DFT results

DFT-PBEsol predicts that a neutral In vacancy (site 2 of 3) in InGaAsSb in Pm (24-atom cell) has a mean outward NN displacement Δr around the defect of -0.290 angstrom and a largest atomic shift in the host crystal of 0.301 angstrom.

DFT-PBE predicts that neutral Hg_Se (site 2 of 4) in Hg4SnGeSe8 in C2, no. 5 (simulation box of 28 atoms) has a mean outward NN displacement Δr around the defect of 0.276 angstrom and a largest atomic shift in the host crystal of 0.548 angstrom.

DFT (r2SCAN) predicts that neutral Vac_Si (next to 4 Si, 3 Ti and 1 Zr) in ZrTi3Si8 in Amm2, no. 38 (simulation box of 36 atoms) has a mean outward NN displacement Δr around the defect of 0.001 angstrom and a largest atomic shift in the host crystal of 0.132 angstrom.

DFT (r2SCAN) predicts that neutral Vac_O (next to 1 Ge, 1 Hf and 1 Ti) in HfTiGe2O8 in Immm, no. 71 (simulation box of 36 atoms) has a mean outward NN displacement Δr around the defect of -0.125 angstrom and a largest atomic shift in the host crystal of 0.631 angstrom.

DFT (r2SCAN) gives neutral Vac_O (site 1 of 2) in lanthanum yttrium oxide in R32, no. 155 (simulation box of 40 atoms) a mean outward NN displacement Δr around the defect of 0.043 angstrom and a largest atomic shift in the host crystal of 0.065 angstrom.

DFT-PBE predicts that neutral Vac_Ti (site 2 of 2) in HfTi3O8 in P-4m2, no. 115 (simulation box of 48 atoms) has a mean outward NN displacement Δr around the defect of 0.233 angstrom and a largest atomic shift in the host crystal of 0.539 angstrom.

DFT (LDA) predicts that neutral Vac_Sb (site 1 of 6) in InGaSb2 in P3m1, no. 156 (simulation box of 36 atoms) has a mean outward NN displacement Δr around the defect of -0.718 angstrom and a largest atomic shift in the host crystal of 2.726 angstrom.

DFT-PBE predicts that neutral Vac_In in InGa2Bi3 in P3m1, no. 156 (simulation box of 24 atoms) has a mean outward NN displacement Δr around the defect of -0.478 angstrom and a largest atomic shift in the host crystal of 0.504 angstrom.

DFT-PBE gives a neutral As vacancy (next to 6 Te) in As2Sb2SeTe5 in Cm (30-atom cell) a mean outward NN displacement Δr around the defect of 0.181 angstrom and a largest atomic shift in the host crystal of 0.379 angstrom.

DFT (r2SCAN) predicts that neutral Vac_Ir in antifluorite diiridium phosphide (simulation box of 24 atoms) has a mean outward NN displacement Δr around the defect of 0.007 angstrom and a largest atomic shift in the host crystal of 0.055 angstrom.

DFT-PBEsol gives a neutral Si vacancy (site 3 of 4) in Si4GeSn3 in R3m (32-atom cell) a mean outward NN displacement Δr around the defect of -0.249 angstrom and a largest atomic shift in the host crystal of 0.446 angstrom.

DFT-PBE gives neutral Sb_In (site 3 of 3) in In3Al2AsSb4 in Cm, no. 8 (simulation box of 30 atoms) a mean outward NN displacement Δr around the defect of 0.116 angstrom and a largest atomic shift in the host crystal of 0.170 angstrom.